First-principles data

With HSE06 on r2SCAN+rVV10 geometries, we obtain for polar orthorhombic Pca2₁ Hf0.5Zr0.5O2 with Y on an Hf site paired with a vacant O site at the 180° domain wall on (110) (tetragonal pattern reversed, polar layers in register, cations ordered in planes alternating along c, charge +1, defect at (0, 0, 0) and (0.25, -0.25, 0.25) of the non-polar parent cell, 3-fold O site, one defect per 74 Å² of wall, wall moving with O crossing the cation plane) (remark: not checked against measurements; depends on the cell's width) a DW migration barrier, defect-free, same wall area of 0.283 eV.
Calculations on V_O at the 180° (010) domain wall in orthorhombic Pca2_1 HfO2 (tetragonal motif maintained across the boundary, polar layers not offset, defect with charge +1 at (0.25, 0.25, 0.25) in the paraelectric parent cell, O site in 4-fold coordination, 53 Å² of boundary per defect, boundary motion via O ions shifting inside their own cation tetrahedra) with r2SCAN+rVV10 (remark: not checked against measurements) yield a DW migration barrier, defect-free, same wall area of 0.264 eV.
Calculations on Al in place of Hf at the 180° domain wall on (010) in polar orthorhombic (Pca21) HfO2 (with the tetragonal pattern kept and the polar layers in register, at -1% biaxial strain across the polar axis, charge -1, defect at (0, 0, 0) of the non-polar parent's cell, one defect per 53 Å² of wall, wall moving with oxygen staying in its cation tetrahedron) with r2SCAN on r2SCAN+rVV10 geometries (remark: not checked against measurements) yield a DW migration barrier, defect-free, same wall area of 0.235 eV.
Calculations on P in place of Hf at the 180° domain wall on (010) in polar orthorhombic (Pca21) Hf0.5Zr0.5O2 (with the tetragonal pattern reversed and the polar layers in register, which is locally Pbca, cations ordered in planes that alternate along c, charge +1, defect at (0, 0, 0) of the non-polar parent's cell, one defect per 53 Å² of wall, wall moving with oxygen crossing the cation plane) with r2SCAN on r2SCAN+rVV10 geometries (remark: not checked against measurements) yield a DW migration barrier, defect-free, same wall area of 0.774 eV.
Calculations on the O_i at the 180° (100) domain wall of polar Pca2₁ Hf0.5Zr0.5O2 (tetragonal component reversed, polar layers kept in register, c-axis alternation of cation planes, charge -2, site (0, 0, 0.5) in fractional coordinates of the non-polar parent cell, 51 Å² of wall for each defect, switching path with O crossing the cation plane) with HSE06 on r2SCAN+rVV10 geometries (remark: not checked against measurements) yield a DW migration barrier, defect-free, same wall area of 0.106 eV.
Calculations on Na-for-Zn substitution at the (21-30) 180° domain wall of wurtzite-structure ZnO (kinked IDB*, kink spacing 2½ cells, migrating by kink motion, charge state -1, one defect per 89 Å² of wall) with PBEsol on r2SCAN+rVV10 geometries (remark: not checked against measurements) yield a DW migration barrier, defect-free, same wall area of 0.482 eV.
Calculations on La-doped 180° (010) domain wall (La on the Hf site) in the polar orthorhombic Pca2_1 phase of HfO2 (tetragonal-preserving, in-register wall, -2% biaxial strain normal to the polar direction, q=-1, defect at (0, 0, 0) in non-polar parent coordinates, wall area per defect 52 Å², wall migration with each O confined to its cation tetrahedron) with HSE06 on r2SCAN+rVV10 geometries (remark: not checked against measurements) yield a DW migration barrier, defect-free, same wall area of 0.136 eV.